Simulation summary

C21H44LiN3Si2 (space group P1)
functional: r2SCAN+rVV10
E above hull: 118 meV/atom
cohesive energy: 4.29 eV per atom
ρ: 1.12 g/cc

C10H5FO3 (space group P-1)
functional: r2SCAN+rVV10
electron density-of-states effective mass: 5.0 mₑ
effective density of states at the conduction band edge at 300 K: 2.8e+20 cm^-3
energy separation to the next conduction band: 0.04 eV
effective hole mass: 11 mₑ
density-of-states mass md* for holes: 8.5 mₑ
NV (300 K): 6.2e+20 cm^-3